Calculated properties

r2SCAN+rVV10 run on In₂Te₅ (Cc, #9) finished: exfoliation energy = 18.5 meV/Å^2, E_exfoliation = 95 meV/atom, depth of the monolayer valence band maximum below the vacuum level = 5.23 eV
r2SCAN run on YF₃ (P3̄c1, #165), (0001) surface, 3 F termination above F finished: outward displacement of the outermost F atoms relative to the slab centre = -0.06 Å
HSE06 run on Pr(HPO₃)(H₂PO₂)·2H₂O (P2₁2₁2₁, #19), (010) surface, HO termination above H, from the bulk band edges (remark: 4f levels left out) finished: valence band maximum below the vacuum level = 8.1 eV
r2SCAN run on Ni₃Cu (P4/mmm, #123), (100) surface, half a plane of NiCu termination above 2 Ni finished: E_surf = 2.4 J/m2
r2SCAN run on Na₃AlS₃ (P2₁/c, #14) finished: distance between the nearest aluminum and sulfur atoms = 2.22 Å, distance between the nearest sodium and sulfur atoms = 2.76 Å
r2SCAN with HSE06 band edges run on beta-La₂WO₆, Zr_La, under growth conditions most conducive to the defect, on the 4a site at (0.07, 0.08, 0.92) (remark: further charges may be stable) finished: defect formation energy ΔH_D,q (q = +2, E_F = E_V) = -3.73 eV, defect formation energy ΔH_D,q (q = +1, E_F = E_V) = -2.67 eV, defect formation energy ΔH_D,q (q = 0, E_F = E_V) = 1.08 eV
r2SCAN with HSE06 band edges run on ordered In₀.₅Ga₁.₅O₃ (P1̄, #2), V_O, on the 2i (0.24, 0.32, 0.4) site (remark: further charges may be stable) finished: free-to-bound emission linewidth at room temperature (hole capture in charge state 0) = 0.61 eV
r2SCAN with HSE06 band edges run on Ag2BeSnS4 (I-4), N on S's site finished: unpaired-electron count n_unp at a net charge of 0 = 1, unpaired-electron count n_unp at a net charge of -1 = 0.00
DD-RSH-CAM run on Cd₂ZnTe₂Se (Cmc2₁, #36), V_Se finished: (2+/0) CTL above the VBM = 0.84 eV, (2+/0) CTL below the CBM = 1.37 eV, (0/2−) CTL above the VBM = 2.19 eV, (0/2−) CTL below the CBM = 0.01 eV
r2SCAN run on Cr3B2 (P4/mbm), (110) surface, ending in B over Cr2B2 finished: electron work function = 5.3 eV
r2SCAN run on Co₃Pt₅ (P4/mmm, #123), V_Pt⁰, at (0, 0, 0.26), Wyckoff 2g, in the Pt-rich regime finished: defect formation energy without geometry optimisation = 1.85 eV, change in total magnetic moment = -0.1 Bohr magnetons
r2SCAN with HSE06 band edges run on NaLiB2N2H10 (P-1), H vacancy, site 2i at 0.47 0.59 0.62 (remark: further charges may be stable) finished: zero-phonon line for hole capture in charge state 0 = 3.50 eV, relaxation energy for hole capture in charge state 0 = 1.86 eV, average phonon energy for hole capture in charge state 0 = 98 meV, crossing-point barrier for nonradiative multiphonon hole capture by the center in charge state 0 = 0.36 eV, PL peak position for radiative hole capture by the 0 charge state = 1.64 eV, free-to-bound emission linewidth at room temperature (hole capture in charge state 0) = 1.03 eV